## amorphous Si54Al33Ca13 oxide
r2SCAN+rVV10 results
remark: a learned potential made the glass; the cells have voids
density: 2.51 g/cm³

## amorphous Ta58Y37Hf5 oxide
r2SCAN+rVV10 results
remark: a learned potential made the glass
density: 7.166 g/cm³
Young's modulus: 97.463 GPa
mean coordination of the cations: 6.160
mean bond length: 2.118 Å
formation energy: -3.380 eV/atom

## amorphous Sb16Ge9Se75
r2SCAN+rVV10 results
remark: a learned potential made the glass
density: 4.66 g/cm³

## a-Zr<sub>61</sub>Si<sub>39</sub>
r2SCAN meta-GGA results
remark: a learned potential made the glass
density: 5.67 g/cm³

## a-Fe<sub>75</sub>B<sub>18</sub>Ta<sub>7</sub>
r2SCAN meta-GGA results
remark: a learned potential made the glass
density: 8.461 g/cm³
mean coordination: 12.275
mean bond length: 2.504 Å
formation energy: 0.040 eV/atom

## a-Fe<sub>76</sub>B<sub>13</sub>Zr<sub>11</sub>
r2SCAN meta-GGA results
remark: a learned potential made the glass
density: 7.30 g/cm³

## non-crystalline As<sub>24</sub>S<sub>76</sub>
r2SCAN+rVV10 results
remark: a learned potential made the glass
density: 2.66 g/cm³

## amorphous Si56Ge23Na21 oxide
r2SCAN+rVV10 results
remark: a learned potential made the glass
density: 2.71 g/cm³